DFT results

With r²SCAN, we obtain for Fe3Ge2 (R-3m) a total magnetic moment per atom of 0.00 μB/atom. In experiments on Fe1.5Ge (alloy, Ni2In type, P63/mmc), the saturation moment per atom is 0.84 μB.
With r2SCAN+U, we obtain for Li2AgCrCl6 (R3) a total magnetic moment per atom of 0.30 μB/atom.
Calculations on V12RhAl3 (Pmmm) with r²SCAN yield a total magnetic moment per atom of 0.00 μB/atom.
Calculations on Ti15NbO32 (P-4m2) with r2SCAN+U yield a total magnetic moment per atom of 0.00 μB/atom.
Calculations on GdIrI6 (C2) with r2SCAN+rVV10 yield a total magnetic moment per atom of 0.88 μB/atom.
Calculations on YAmV2O8 (I-4m2) with r²SCAN yield a total magnetic moment per atom of 0.00 μB/atom.
Calculations on Cs2NaWCl6 (Fm-3m) with r2SCAN+U+rVV10 yield a total magnetic moment per atom of 0.00 μB/atom.
Calculations on Sc3MnGa3 (C2/m) with r²SCAN yield a total magnetic moment per atom of 0.41 μB/atom.